Calculated properties

r²SCAN predicts that ZnNiLa (space group P-62m, #189) has a G of 24 GPa and a Young's modulus E of 64 GPa.

r²SCAN gives CuLi2Ge (space group F-43m, #216) a calculated band gap of 0.00 eV.

r2SCAN+U predicts that MgFe2Ti2SnP6O24 (space group R3, #146) has a largest atom-resolved magnetic moment of 4.04 μ_B, a saturation magnetization of 0.00 T and a ferromagnetic stabilization energy relative to the lowest competing magnetic order of -18 meV per magnetic atom.

r²SCAN gives the (110) face of Ru2Hg2O7 (space group Fd-3m, #227) (remark: on the second side of (110), nearest to Hg and O) a kinetic barrier to dissociative adsorption of H2 gas with the r2SCAN meta-GGA of 0.469 eV and a H2 dissociation TS energy (r2SCAN) of 0.47 eV.

r2SCAN+rVV10 predicts that the (100) face of AlAuSe2 (space group P4_2/m, #84) has an IP of 6.10 eV.

r2SCAN+U+rVV10 predicts that Zn2V4O9 (space group P1) has an average volume per atom of 10.0 A^3/atom.

r²SCAN gives the (110) face of zinc-blende YN an IP of 3.02 eV.

learned potential, on a structure that it relaxed and DFT didn't gives the (110) face of Ni6Sc3Ge2 (space group Im-3m, #229) a machine-learning force field (MLFF) adsorption energy ΔE_ads of H at a geometry relaxed only with the MLFF of -1.19 eV, a CH3 adsorption energy from a machine learning potential (structure relaxed with that potential, not DFT) of -0.29 eV and a H adsorption energy minus CH3 adsorption energy from a machine-learned potential (geometry optimised with that potential, not DFT) of -0.89 eV.

r²SCAN predicts that SrAu2Ga (space group Pnma) has a density of 10.34 g/cc, a signed distance to the hull of all other phases (positive above) of 29 meV per atom, an atomisation energy per atom of 3.52 eV/atom and a total DOS at the Fermi energy of 0.23 per eV per atom.

r²SCAN gives the (010) face of pucherite (VBiO4) a CBM depth below vacuum (semi-local functional) of 4.79 eV and an ionization potential (semilocal DFT) of 7.77 eV.

the RPA on formation and cohesion (on r2SCAN's orbitals) gives Sc6Sb5Se (space group C2/m) a ΔEf^RPA of -1.19 eV/atom and an E_coh (RPA) of 4.49 eV/atom.

r²SCAN predicts that Tc2Sc2C3 (space group C2/m, #12) has a heat of formation of -0.53 eV/atom.